optB86b-vdW predicts that zinc-blende CdTe [F-43m] has a calculated band gap of 0.56 eV. As measured, it has a band gap of 1.5 eV (zinc blende).

r²SCAN gives Ge2Bi2Te5 [Cm] (+2.25% uniaxial strain along [100], other dimensions held) a calculated band gap of 0.32 eV.

LDA (VWN) predicts that YAlN2 [I41/amd] has a calculated band gap of 1.04 eV.

GGA-PBE predicts that a 2D slab of ordered In0.5Ga0.5Te has a calculated band gap of 1.26 eV.

GW (G₀W₀@LDA) gives CaHCl [P4/nmm] (at the lattice parameters of SrHCl) a calculated band gap of 5.83 eV.

GGA-PBE gives In4O4SSe [Pmmm] (biaxially strained by +2% in the (001) plane) a calculated band gap of 0.00 eV.

LAK gives HfTaTiO6 [Imm2] a calculated band gap of 0.22 eV.

HSE gives Al3As2Sb [P3m1] (biaxially strained by +1.5% in the (10-10) plane) a calculated band gap of 1.28 eV.